Relaxed structures from a DFT study of the gas-phase ligand exchange RuOF4 + Al(CH3)2Cl → RuOClF3 + Al(CH3)2F

They can include metastable forms and fragments. Learned potentials proposed many of the starting structures.

The products' complex (1 Al, 2 C, 1 Cl, 4 F, 6 H, 1 O and 1 Ru atoms, singlet), relaxed in ωB97X-D3(BJ):
16
pbc="F F F"
Ru 0.193 1.122 -2.025
F -0.881 -0.271 -2.603
F 1.634 1.898 -1.16
F -0.816 1.114 -0.246
F 0.884 -0.463 -0.852
O -0.619 2.391 -2.515
Al -0.101 -0.328 0.67
C -1.429 -1.738 0.736
H -1.897 -1.897 -0.25
H -0.987 -2.698 1.053
H -2.234 -1.505 1.454
C 1.001 0.337 2.119
H 0.39 0.736 2.947
H 1.671 1.144 1.779
H 1.633 -0.461 2.546
Cl 1.557 0.619 -3.654

An intermediate (1 Al, 2 C, 1 Cl, 4 F, 6 H, 1 O and 1 Ru atoms, singlet), relaxed in ωB97X-D3(BJ):
16
pbc="F F F"
Ru -1.062 0.652 -2.135
F -0.084 2.187 -1.82
F 0.079 0.379 -3.534
F -1.338 -1.175 -2.188
F 0.658 -0.108 -1.045
O -2.422 1.222 -2.709
Al 0.398 -0.227 0.694
C 0.039 -2.044 1.256
H -0.571 -2.577 0.509
H 0.973 -2.617 1.393
H -0.5 -2.075 2.218
C 1.266 1.205 1.665
H 2.331 0.982 1.852
H 0.796 1.371 2.65
H 1.218 2.152 1.104
Cl -1.779 0.675 0.091
